Q: What does HSE06 hybrid DFT give for Pd2CaBaSi2 (space group P4mm)?
A: The density of states within about 0.2 eV of the Fermi level is 0.505 states/eV per atom.

Task: estimate the HSE06 hybrid DFT result for B2CSe (space group I-42d).
Answer: density 4.812 g/cm³, mean distance to the nearest neighbour 1.767 Å, lattice constant a 4.299 Å, lattice constant c 8.408 Å and mean distance from the Se site to its 4 nearest neighbours 2.081 Å